Q: What does PBE give for BaPbHf2O6 (Amm2) (remark: doubtful)?
A: The mean distance from Pb to its nearest neighbour is 2.436 Å.